DFT results

an amorphous solid of 13.0% La2O3, 24.0% B2O3, 10.0% SiO2, 53.0% MgO by moles by r²SCAN+rVV10 (remark: a learned potential made the glass) => density 3.71 g/cm³